First-principles data

| Formula | Space group | System | experimental value | Theory | Result |
|---|---|---|---|---|---|
| Nb4Se3S3 | Pm | 1 + 1 superlattice | - | HSEsol+SOC | calculated band gap 0.00 eV |
| TiNi2Pt2 | P2/m | 1 + 1 superlattice | - | PBEsol | atomic volume 13.2 Å³/atom |
| TlAgSe | P4/nmm, No. 129 | - | - | r2SCAN | strong-absorption edge at α = 10 × 10⁴ cm⁻¹ 1.256 eV; reflectance at 589 nm 35.66 %; index of refraction n for 589 nm light 3.612; imaginary refractive index (589 nm) 1.088; index of refraction n for 193 nm light 1.486; imaginary refractive index (193 nm) 2.120 |
| chalcopyrite magnesium silicon arsenide | - | - | - | PBEsol | atomic volume 23.4 Å³/atom |
| Rh2CoAl3 | Cmmm, No. 65 | - | - | PBEsol | atomic volume 12.7 Å³/atom |
| LaRhBN | P4/nmm, No. 129 | - | - | r2SCAN | heat of formation -1.28 eV per atom |
| ordered Ba0.5Sr0.5CdBiH | P4mm, No. 99 | SL with (m, n) = (1, 1) | - | r2SCAN | CBM effective mass 0.18 m_0 |
| anatase-type tin dioxide | I4_1/amd, No. 141 | - | SnO2 (cassiterite, P42/mnm): static permittivity = 14 (natural mineral, dielectric-liquid separation method) | PBEsol | εs 9.6 |